Pt3Sn2Sb4 (Pbca); r2SCAN; volume per atom: 23.1 Å³ per atom